Within r2SCAN meta-GGA, NbF (space group P-1) is found to have a total magnetic moment per atom of 0.0 μB per atom.
Within r²SCANh, Cu2Rb3O5 (space group Cmcm) is found to have a computed direct band gap of 2.26 eV, a density ρ of 3.58 g/cc and an energy above the convex hull of competing phases of 136 meV/atom.
Within r²SCAN+rVV10, Zn2CdTeSe2 (space group Cmc2_1) is found to have a total magnetic moment per atom of 0.0 μB per atom.
Within DFT (PBEsol), Zn3Cu8Ti5 (space group Pm-3m) is found to have a total magnetic moment per atom of 0.1 μB per atom.
Rh3WO8 (space group P2) was studied in DFT (PBEsol), where its bulk modulus B_0 equals 241 GPa.
MnNb2B4 (space group Immm) (double counting: fixed, bands: r2scan, kelvin: 600) was studied in r²SCAN+DMFT at 600 K with a fixed double counting, where its relative DMFT spectral weight of the magnetic ions at the poorer gap edge (taken as 0 for no gap or a gap set by a wide band) equals 0.00 %.
VZr2Si (space group P4/nmm) was studied in r2SCAN meta-GGA, where its density ρ equals 5.91 g/cc, its energy above the convex hull of competing phases equals 87 meV/atom, its E_coh per atom equals 5.71 eV/atom and its Fermi-level density of states equals 0.77 per eV per atom.
Within r2SCAN meta-GGA, WSrBS5 (space group Pc) is found to have a cell volume per atom of 22 A^3/atom.